Simulation summary

## Mo diffusion along the coincidence interface of Ru(0001) with β-Si3N4(0001), coincidence-site match of 25:3 surface cells, θ = 30°, Si$_3$N$_4$ strain 2.6%, 2.6%
PBEsol results
remark: the same calculation in r2SCAN missed its lab check; an idealized interface
energy of the segregated solute minus that at its most stable site in bulk Ru: -0.50 eV

## W diffusion along the [1-210] symmetric tilt boundary with a (10-11) boundary plane in hcp Ru
r2SCAN results
remark: this method missed its lab check
energy of the segregated solute minus that at its most stable site in bulk Ru: -0.21 eV